First-principles data

When the recoil ejection of GeH2 from the surface of HF-modified H:Si0.5Ge0.5(100)-(2×1) (1.6 added HF/nm², originally one H per dimer atom) (kick along the outward normal to the group GeH2 as a whole, which has 1 Ge-Ge and 1 Ge-Si bonds to the surface and whose Ge lies 1.34 Å below the highest atom, 1.22 nm² cell at 0 K, one trajectory after a recoil of 5.498 eV) is calculated with r2SCAN molecular dynamics, the attractive force drawing GeH2 back to the surface after 14.8 fs is 2.69 eV/Å, the attractive force drawing GeH2 back to the surface after 29.8 fs is 3.20 eV/Å, the attractive force drawing GeH2 back to the surface after 49.3 fs is 2.92 eV/Å, the attractive force drawing GeH2 back to the surface after 80.8 fs is 1.13 eV/Å and the attractive force drawing GeH2 back to the surface after 131.8 fs is 0.47 eV/Å. When a Ga atom (neighbours O at 1.78, 1.81 and 1.81 Å; H at 1.88 Å; nearest metal In at 3.06 Å; 1.88 Å from the defect) at an O vacancy holding two H (charge +1; as H2; the missing O was bonded to 1 In and 2 Ga; nearest metals Ga at 1.9 Å, Ga at 2.2 Å, In at 2.4 Å, Ga at 3.3 Å and Ga at 3.6 Å) in non-crystalline In-Ga oxide of metal composition In:Ga = 1:5 is calculated with LAK on r2SCAN geometries (remark: not checked against measurements; a learned potential made the glass; the isotropic part lacks core polarization; this form is never the stable one in HSE06), the isotropic average Tr(A)/3 of the ⁶⁹Ga hyperfine tensor is 186 MHz, the principal hyperfine parameter A_ii(⁶⁹Ga), smallest by absolute value is 161 MHz, the ⁶⁹Ga hyperfine principal value (intermediate in magnitude) is 166 MHz and the principal value of A(⁶⁹Ga) with the largest magnitude is 233 MHz. We ran r2SCAN+rVV10 on a hexagonal wurtzite Al0.67Sc0.33N(0001) slab between the Si-terminated (111) surfaces of two NiSi2 electrodes shorted together (8 cation planes thick, ordered alloy with zigzag chains of the rarer cation, fluorite-type NiSi2 strained to fit the film, abrupt single-domain model, polarized from bottom to top, with one N vacancy in the outermost layer at the bottom interface, one per 83 Å², neutral cell, planes counted from the interface that the polarization points away from) (remark: not checked against measurements) and found that its DOS at the Fermi level in cation layer 7 is 0.0036 per eV per cation and its DOS at the Fermi level in cation layer 8 is 0.023 per eV per cation. We ran r2SCAN on an In atom (with a share of the trapped electrons; neighbours O at 2.12, 2.16, 2.21 and 2.24 Å; nearest metal Ga at 2.77 Å; 2.04 Å from the defect) at an O vacancy (charge 0; the missing O was bonded to 2 In, 1 Ga and 1 Zn; nearest metals Ga at 1.3 Å, In at 2.0 Å, In at 2.4 Å, Zn at 2.5 Å and In at 3.5 Å) in amorphous In-Ga-Zn-O (In:Ga:Zn = 4:1:1) (remark: not checked against measurements; a learned potential made the glass; with the core hole its sign may differ) and found that its In 1s binding energy shift without final-state effects, relative to the In average in the defect-free film is 0.25 eV and its initial-state chemical shift of the In 1s XPS binding energy from the same atom's defect-free value is 0.17 eV. We ran PBEsol on polar orthorhombic Hf0.5Zr0.5O2 with Ti substituting for 6.25% of the cations (film orientation (111), biaxial strain -1%, one Hf15Zr15Ti2O64 SQS, switching path: uniform, via Pbcm, oxygen through the cation planes) (remark: not checked against measurements) and found that its transition-state energy for polarization switching, relative to the initial polar state is 131.3 meV per formula unit, its ΔE between final and initial polarization states, E_final − E_initial, with dopants kept on their original sites is -1.0 meV per formula unit and its spontaneous polarisation along c, taken as half the switched charge is 66.5 μC cm⁻². When an O atom (neighbours Ga at 1.86 Å (which has 4 O), Zn at 1.92 Å (4 O), In at 2.22 Å (4 O); 2.57 Å from the defect) at an O vacancy holding one H (charge 0; as H on metal; the missing O was bonded to 2 In and 2 Zn; nearest metals Zn at 1.7 Å, Zn at 1.7 Å, In at 2.7 Å, Ga at 3.0 Å and In at 3.2 Å) in non-crystalline InGaZnO4 formed by cooling at 270 kelvin per picosecond is calculated with LAK on r2SCAN geometries (remark: not checked against measurements; a learned potential made the glass; the structure isn't a minimum in HSE06; it may ionize in a larger cell; this form is never the stable one in HSE06), the isotropic ¹⁷O hyperfine constant a_iso is -59.5 MHz, the smallest-magnitude ¹⁷O A-tensor principal component is -47.0 MHz, the principal ¹⁷O hyperfine coupling constant of intermediate magnitude is -47.3 MHz and the ¹⁷O HFC tensor principal value of greatest magnitude is -84.2 MHz. We ran r2SCAN on the (01-12) facet of SiC in P6_3mc (4H polytype, 16.5 Å slab, relaxed in the 1×1 cell, a cut that shares one atomic plane's atoms between the two sides, with C outermost on both sides, on one of the slab's two faces, for the C atom 0.49 Å below the outermost atom) (remark: may depend on the slab's thickness) and found that its atomic displacement along the outward surface normal from the bulk-truncated position is -0.12 Å, its magnitude of the lateral shift from the unrelaxed bulk position is 0.09 Å, its Bader charge is -2.47 e, its closest C-Si contact is 1.718 Å and its magnetic moment on the atom is 0.00 μ_B. When *AlFI → *AlF + *I on the Al/Rh-terminated RhAl(110) facet is calculated with harmonic transition-state theory on r2SCAN+rVV10//rev-vdW-DF2 (remark: the same calculation in rev-vdW-DF2 missed its lab check on barriers; a pose with a barely broken bond is lower; DFT didn't follow the whole path), the log10(k_f/s⁻¹) at 200 °C is 12.3, the log10(k_f/s⁻¹) at 300 °C is 12.3 and the log10(k_f/s⁻¹) at 400 °C is 12.3. We ran r2SCAN+rVV10//rev-vdW-DF2 on CF4 adsorbed on the Cu (111) facet (remark: the same calculation in rev-vdW-DF2 missed its lab check) and found that its adsorption energy E_ads (negative = bound) is -0.20 eV and its formation energy relative to HF(g), CH4(g) and H2(g) is 2.32 eV. We ran PBE0-D3(BJ)/SMD//B3LYP-D4 with no outer waters on the reaction [Ge(C3H3O4)(OH)3] + C3H4O4 ⇌ [Ge(C3H2O4)2(H2O)2] + H2O in aqueous solution (ligand, in any protonation state: malonate) (remark: not checked against measurements, and ωB97M-V/SMD's mean absolute error on binding constants is 8.1 log units) and found that its log10(K_eq) at T = 25 °C is -2.9. We ran ωB97M-V//ωB97X-D3(BJ) on the gas-phase reaction C6H5NH2 + SiH(NH2)3 → H2 + Si(NH2)3(NHC6H5) (second reactant: a molecular model of a hydride on nitride; surface modeled: silicon nitride) (remark: not checked against measurements) and found that its enthalpic barrier at 298 K from infinitely separated reactants along the singlet reaction path is 135.8 kJ/mol. When a regular Si atom (as a self-trapping site) near the interface of Si4O5N2 on Si(001) (at a depth of 0.6 Å in amorphous Si4O5N2 from interface 1, with 1 N and 3 O nearest neighbors) is calculated with HISS (remark: one site in one model; shallow levels aren't counted), the equilibrium charge state for any Fermi level position in the Si gap is 0.00 e.